compound	symmetry	case	theory	result	experiment
AgCuAl2	P-6m2	-0.5% biaxial strain in the (0001) plane	PET-MAD-S 1.6 (machine-learned potential)	minimum optical phonon frequency ω_min at the Γ point (imaginary modes negative) 66.75 cm^-1	-
ordered InP0.2As0.8	I-4m2	-	HSE06	computed bandgap 0.5 eV	-
SrNi2As2	I4/mmm	-	MACE-MPA-0 (machine-learned potential)	E_f -0.7 eV atom⁻¹	-
SC16 GaAs	-	-	r²SCAN+rVV10	B_0 75 GPa	GaAs (cubic, F-43m): bulk modulus = 75 GPa
SnSi5C6	Cm	-	PBEsol	atomic volume 11 A^3/atom	-
hexagonal TaSi2	-	-	WC	electronic DOS in a window of about ±0.2 eV centered on the Fermi energy 0.339 states/eV per atom	-
CuInO2	P4mm	-	WC	electronic DOS in a window of about ±0.2 eV centered on the Fermi energy 0.353 states/eV per atom; Fermi-surface average of v_F 4.982 10⁵ m/s	-
tetragonal PbTiO3	P4mm	+1.5% biaxial strain in the (001) plane	PBEsol	cell length a 3.933 Å; length of lattice vector c 4.054 Å; crystallographic density D_x 8.024 g/cm3; avg. NN distance r_NN 2.015 Å; smallest first-neighbour distance of lead 2.529 Å; distance from lead to the furthest atom in its first coordination sphere 2.810 Å	unstrained PbTiO3 (macedonite, tetragonal, P4mm): density = 7.82 g/cm³ (natural mineral); unstrained PbTiO3 (tetragonal, P4mm): a = 3.904, c = 4.151 Å
CaMnSiO4	Pnma	-	PBE+U	atomic volume 13 A^3/atom	-
IrPdGe	P-62m	-	SevenNet-l3i5 (machine-learned potential)	G_H 32.73 GPa; E_VRH 92.55 GPa; C11 233.7 GPa; C12 172.6 GPa; C13 154.5 GPa; C33 197.5 GPa	-
SrRu2PbO6	P4/mmm	at 2 GPa	r²SCAN+rVV10	electronic DOS in a window of about ±0.2 eV centered on the Fermi energy 0.980 states/eV per atom	-
ordered Ga0.75Al0.25Sb0.5As0.5	P3m1	-	PBEsol	crystallographic density D_x 5.065 g/cm3; avg. NN distance r_NN 2.515 Å; cell length a 4.163 Å; length of lattice vector c 13.75 Å; mean bond length between the Sb site and its 4 nearest neighbours 2.612 Å	-
ZnO	R-3m	on the lattice of NiO	AM05	B_0 305 GPa	unstrained ZnO (P63mc): bulk modulus = 139.9 GPa (ultrasonics)
ordered Mg0.5Zn0.5Te	P3m1	+0.8% biaxial strain in the (0001) plane	PBEsol	minimum optical phonon frequency ω_min at the Γ point (imaginary modes negative) 34.30 cm^-1	-
19H-SiC	P3m1	-	r2SCAN	electron effective mass 0.40 m_e	SiC (α, P63mc): electron mass = 0.6 m_e (averaged effective mass)
MgSn5O6	P4mm	+1.5% biaxial strain in the (001) plane	rev-vdW-DF2	out-of-plane strain normal to (001) -1.651 %	-